compound & symmetry & method & calculated band gap E$_g$ [eV] \\
\hline
Ag$_2$Ba$_2$SeTeF$_2$ & No. 99 & DFT-r2SCAN & 1.80 \\
LuHgOS & Cmme & DFT-r2SCAN & 0.00 \\